DFT results

the reaction H2O* → OH* + H* on Co(0001) by r2SCAN+rVV10//rev-vdW-DF2 (remark: the same calculation in rev-vdW-DF2 missed its lab check) → activation energy (E<sub>a</sub>) relative to the adsorbed reactant state 0.87 eV, transition-state energy referenced to the vapor-phase reactant 0.32 eV
gas-phase reaction SiMe3(hfac) → SiMe3 + hfac, hfac: hexafluoroacetylacetonato by a collision-limit estimate on PBE0-D3(BJ) (remark: not checked against measurements) → upper bound on log10(k∞/s⁻¹) at 200 °C -27.0, upper bound on log10(k∞/s⁻¹) at 300 °C -18.7, upper bound on log10(k∞/s⁻¹) at 400 °C -12.9
ZrO<sub>2</sub>:Si (Pca2₁, Si on 3.12% of cation sites), stress-free, one quasi-random Zr31SiO64 cell, uniform polarization reversal with the polar and spacer layers swapping roles by r2SCAN+rVV10 → mean anion travel with respect to the cation sublattice 0.513 angstrom, effective charge per anion over the polarisation reversal path -1.96 e
amorphous oxide with a metal composition of In:Ga:Zn = 1:3:2, Ga atom (bonded to 4 O; 3.45 Å from the defect) at interstitial H (charge -1; as a hydroxyl; nearest metals Zn at 2.4 Å, Zn at 2.5 Å, Ga at 2.5 Å, Zn at 2.8 Å and In at 3.1 Å) by DFT-r2SCAN (remark: such values missed their lab check; a learned potential made the glass; metals trap two of the electrons, and in HSE06 such forms are almost never as stable as charge +1; includes a lasting rearrangement of the glass) → ⁷¹Ga quadrupolar coupling constant C_Q -20.8 MHz, η<sub>Q</sub> 0.62
HfO2/SiO2 on Si(001), O vacancy (charge 0; 2.2 Å into the amorphous SiO2 from the Si/SiO2 interface at the channel's upper face; nearest its centre are Si at 1.2 Å, Si at 1.4 Å and O at 2.2 Å) in a stack by PBEsol on HSE06 geometries (remark: atoms' shifts narrowly missed their lab check; one small model of the interface) → defect-induced initial-state Si 2p CLS of a single atom at 1.2 Å from the centre of the defect -0.11 eV, defect-induced initial-state Si 2p CLS of a single atom at 1.4 Å from the centre of the defect -0.09 eV, defect-induced initial-state O 1s CLS of a single atom at 2.2 Å from the centre of the defect 0.02 eV, initial-state O 1s BE shift due to the defect for the atom with the lower of 2 distinct values 2.3 Å from its center 0.02 eV, defect-induced initial-state O 1s binding-energy shift averaged over 2 atoms 2.3 Å from the defect center (higher-valued of 2 site types at that distance) 0.11 eV, defect-induced initial-state O 1s CLS of a single atom at 2.6 Å from the centre of the defect -0.08 eV
gaseous Mo(NtBu)H, name: (tert-butylimido)hydridomolybdenum by r2SCAN-D4//ωB97X-D3(BJ) (remark: not checked against measurements) → IP_vert 7.52 eV, adiabatic ionization energy 6.46 eV, E(neutral) − E(anion) with both at the neutral equilibrium geometry 0.57 eV
fragmentation of SiH<sub>3</sub>OCH(CH<sub>2</sub>N(CH<sub>3</sub>)<sub>2</sub>)(CH<sub>3</sub>) adsorbed on Cu(111) into the surface species SiH<sub>3</sub> and 1-(dimethylamino)propan-2-olate, dmap: 1-dimethylamino-2-propoxide by RPBE//rev-vdW-DF2 (remark: not checked against measurements) → reaction energy relative to isolated adsorbed species, without coadsorbate interactions 0.78 eV
amorphous InGaZnO4 of low density (4.75 g/cm³), Ga atom (bonded to 4 O; 3.46 Å from the defect) at interstitial H (charge -1; as a hydroxyl; nearest metals Zn at 2.3 Å, Ga at 2.3 Å, In at 2.6 Å, In at 2.8 Å and In at 2.8 Å) by DFT-r2SCAN (remark: not checked against measurements; a learned potential made the glass; it may ionize in a larger cell; metals trap two of the electrons, and in HSE06 such forms are almost never as stable as charge +1; includes a lasting rearrangement of the glass; without the cell's charged background, about 0.2 eV higher per unit of positive charge; with the core hole its sign may differ) → Ga 1s BE shift (initial state only) vs. mean Ga BE of the defect-free film -0.13 eV, initial-state ΔBE(Ga 1s) vs. the same atom without the defect -0.11 eV